{"formula": "amorphous InGaZnO4", "case": "In atom (with a share of the trapped electrons; neighbours O at 2.10, 2.12, 2.18 and 2.34 Å; nearest metal In at 2.93 Å; 1.58 Å from the defect) at an O vacancy holding one H (charge -1; as H on metal; the missing O was bonded to 2 In, 1 Ga and 1 Zn; nearest metals In at 1.6 Å, In at 2.0 Å, Zn at 2.2 Å, Ga at 3.3 Å and Ga at 3.4 Å)", "xc": "r²SCAN", "remark": "such values missed their lab check, which had only other elements; a learned potential made the glass; metals trap two of the electrons, and in HSE06 such forms are almost never as stable as charge +1", "quadrupole coupling C_Q of ¹¹⁵In [MHz]": 245, "field-gradient asymmetry η": 0.34}